DFT results

| formula | symmetry | method | result |
|---|---|---|---|
| tetragonal La2MgRh5B2 | No. 127 | DFT-r2SCAN | shortest Rh–B distance 2.23 Å; shortest La–B distance 2.83 Å; shortest Mg–Rh distance 2.88 Å |
| orthorhombic Sc2ReB6 | No. 55 | DFT-r2SCAN | PDOS(EF) of scandium 3d orbitals per eV per atom of Sc 0.18; PDOS(EF) of rhenium 5d orbitals per eV per atom of Re 0.92; PDOS(EF) of boron 2p orbitals per eV per atom of B 0.091 |
| cubic ScNiPdAl | No. 216 | DFT-r2SCAN | reflectivity at 450 nm 44 %; reflectivity at 550 nm 37 %; reflectivity at 633 nm 47 %; reflectivity at 650 nm 50 % |
| rhombohedral La3Pt8Au | No. 160 | DFT-r2SCAN | σ_abs/V for a small spherical nanoparticle in water at λ = 400–700 nm 13 μm²/μm³; σ_abs/V for a small spherical nanoparticle in water at λ = 700–1350 nm 4.3 μm²/μm³ |